DFT results

a shorted capacitor of wurtzite ZnO (0001) between IrAl(110) electrodes, 8 cation planes thick, CsCl-type IrAl strained to fit the film, abrupt single-domain model, planes counted from the interface that the polarization points away from
functional: r²SCAN+rVV10
remark: not checked against measurements; the electrode is strained by up to 6.5%; an electrode reconstructed
PDOS of cation plane 1 at the Fermi level: 0.028 per eV per cation
PDOS of cation plane 2 at the Fermi level: 0.0020 per eV per cation
PDOS of cation plane 3 at the Fermi level: 0.00042 per eV per cation
PDOS of cation plane 4 at the Fermi level: 0.00020 per eV per cation
PDOS of cation plane 5 at the Fermi level: 0.00015 per eV per cation
PDOS of cation plane 6 at the Fermi level: 0.00045 per eV per cation

a 4-layer stack of H-MoTe2 in AbA BcB CbC BaB stacking, sites lettered from the bottom, anions in capitals
functional: optB86b-vdW
remark: not checked against measurements; sensitive to the choice of valence shells
E$_{b}$ per interface: 25.30 meV/Å^2

Al-substituted ZnTe (F-43m, Zn-site dopant fraction 6.25%, dopant concentration 1.1×10²¹ cm⁻³), periodically arranged neutral impurities, cell dimensions from r2SCAN+rVV10 for the undoped crystal, no spin-orbit interaction
functional: LAK on r²SCAN geometries
remark: not checked against measurements
E$_{F}$ − E$_{C}$ (rigid-band approximation, undoped host at the same electron concentration): 0.572 eV
rigid-band density of states at the Fermi level of the undoped host at the same electron concentration: 8.3e+21 per eV per cm³

AlSb (F-43m) with Cd on 6.25% of the Al sites (1.1×10²¹ cm⁻³), periodic array of neutral dopants, at the undoped r2SCAN+rVV10 lattice
functional: DFT (r2SCAN)
remark: not checked against measurements
SOC correction to E$_{V}$ − E$_{F}$ in a rigid-band model of the pristine host at equal hole density: 0.159 eV

short-circuited bottom SrRuO$_{3}$(001) (SrO-terminated) / tetragonal P4mm BaTiO$_{3}$(001) / top Pd(001) capacitor, film of 17 cation planes, TiO$_{2}$-terminated on both sides, cubic SrRuO$_{3}$ perovskite and fcc palladium adopting the film's in-plane lattice, abrupt single-domain model, polarized away from the top interface by spontaneous reversal from the opposite polarity
functional: PBEsol with a finer k-mesh on r²SCAN+rVV10 geometries
remark: the same calculation in HSE06 missed its lab check; sensitive to spin; a band edge is near the Fermi level in r2SCAN+rVV10, so carriers may spill into the film
electron injection barrier at the electrode from which the polarization points away: 0.36 eV
electron Schottky barrier height with polarization pointing toward the interface: 0.04 eV
p-type SBH (polarization away from the interface): 1.46 eV
Φ$_{p}$ (P pointing toward the interface): 1.78 eV

α-AlF3(01-12) with one added AlF3 unit, ligand transfer F* + Al(NMe2)3 → NMe2* + AlF(NMe2)2, which hands NMe2 to the added Al atom (originally bonded to 5 F), 1.92 nm² cell
functional: rev-vdW-DF2//r²SCAN+rVV10
remark: not checked against measurements
energy of adsorption before the reaction step (negative if bound): -2.47 eV
energy of the separated products relative to the separated reactants, in the most stable surface configuration found: -0.79 eV

amorphous mixed oxide of indium, gallium and zinc in the atomic proportions 1:4:1, O atom (neighbours Ga at 1.87 Å (which has 4 O), Ga at 1.89 Å (5 O), Ga at 2.14 Å (6 O)), quenched structure 6, no defects
functional: HSE06 ΔSCF on r²SCAN geometries
remark: not checked against measurements; a learned potential made the glass
core-electron binding energy shift ΔCEBE of O 1s from the O mean in the defect-free film: -0.48 eV

otherwise uncovered AlAs(110), reaction CH3* + H* → CH4(g) (recombinative desorption) at two top atoms that face each other across a trough (Al-CH3 and As-H), in-plane supercell area of 1.36 nm²
functional: r²SCAN+rVV10
remark: not checked against measurements
reaction energy ΔE with the products at infinite separation: -0.38 eV
ΔE$_{r}$ to the adsorbed state, before desorption: -0.58 eV
gaseous product desorption energy: 0.20 eV

Cl/W(110) at a coverage of 4.7 atoms/nm², recoil ejection of WCl2 from the surface, kick along the outward normal to the group WCl2 as a whole with ligands that it shared with its neighbours, which has 10 W-W and 4 Cl-W bonds to the surface and whose W lies 1.83 Å below the highest atom, 0.85 nm² cell at 0 K
functional: PBEsol on r²SCAN geometries
remark: the same calculation in r2SCAN missed its lab check on differences between elements' cohesive energies
unrelaxed removal energy of neutral WCl$_{2}$ (all atoms fixed): 13.46 eV

interstitial H near the interface of orthorhombic Hf0.5Zr0.5O2(100) on amorphous SiO2, 2.3 Å into the orthorhombic Hf0.5Zr0.5O2 from interface 1, bonded to 1 O at charge +1, bonded to 1 Si at charge -1, Fermi level at the VBM of orthorhombic Hf0.5Zr0.5O2, against H2 molecules
functional: HISS
remark: one site in one model; the H stays a proton, with its electrons on the stack's own atoms; not checked against measurements
formation energy of the 0 charge state: 2.60 eV

bare monoclinic HfO2(-111), band of the Mo-Cl stretch of Cl bonded to Mo (one mode per cell) at the reacting site after the step MoCl5 → MoCl4* + Cl*, 1.3 nm² cell
functional: r²SCAN+rVV10
remark: the product may have lower forms
bond length averaged over the stretching bonds: 2.252 Å
k$_{∥}$ (Cartesian, interatomic, along the bond): 14.1 eV/Å²
relative contribution of the named vibration to the band: 74 %

wurtzite AlN, pair made of titanium incorporated on the aluminum sublattice and yttrium incorporated on the aluminum sublattice, charge 0, spin 1/2, about Cs symmetry, nucleus: Al with 4 N at 1.88 to 1.92 Å, 2.99 Å from the atom with the most spin
functional: DD-PBE0 on HSE06 geometries
remark: the isotropic part lacks core polarization
isotropic hyperfine parameter a for ²⁷Al: 21.3 MHz
axial part b of the aluminum-27 hyperfine interaction (A∥ = A$_{iso}$ + 2b): 0.83 MHz